{"compound": "Ti4Ta2C5", "space_group": "C2/m", "method": "DFT-r2SCAN", "crystal density [g/cm³]": 8.09, "energy relative to the most stable decomposition products [meV atom⁻¹]": -25, "E_coh [eV atom⁻¹]": 7.57, "DOS at EF [per eV per atom]": 0.32}
{"compound": "AlTiN2", "space_group": "P4/mmm", "method": "DFT-r2SCAN", "crystal density [g/cm³]": 4.74, "energy relative to the most stable decomposition products [meV atom⁻¹]": 267, "E_coh [eV atom⁻¹]": 5.98, "DOS at EF [per eV per atom]": 0.25}